DFT-r2SCAN predicts that Li₂NdCd [Fm-3m, #225] has a density of 5.13 g/cm³, an energy above competing phases of 69 meV/atom and a states at Fermi level of 0.99 per eV per atom.